Computed values

Calculations on tetragonal ordered Mg$_{0.5}$Zn$_{0.5}$S [P-4m2] with derived from first-order quasi-harmonic phonons in HSE06 (with r²SCAN's k-mesh correction) yield a mean linear CTE mismatch with 17 × 10⁻⁶/K at 300 K (HSE06) of 10.72 ppm/°C.
With derived from first-order quasi-harmonic phonons in HSE06 (with r²SCAN's k-mesh correction), we obtain for CaCl2 [Pbcn] a mean linear CTE mismatch with 17 × 10⁻⁶/K at 300 K (HSE06) of 2.83 ppm/°C.